Simulation summary

| Crystal | Space group | Functional | Density [g/cm3] | Energy relative to the most stable decomposition products [meV per atom] | Cohesive energy [eV per atom] | observed |
|---|---|---|---|---|---|---|
| sodium tetrasulfide | I-42d, No. 122 | r2SCAN+rVV10 | 2.20 | -11 | 3.15 | density 2.08 g/cm³ |